Calculated properties

Compound	Case	Theory	Remark	Mean harmonic wavenumber weighted by IR intensity [cm-1]
pristine Si(001)(2×1)	band of the bend of SiH bonded to three Si (2 modes per cell) at the reacting site after the step Ge2H6(g) → Ge2H5* + H* (at neighbouring atoms of two dimers in one row (bare Si and bare Si)), 2.4 nm² supercell	DFT-PBEsol	the product may have lower forms	589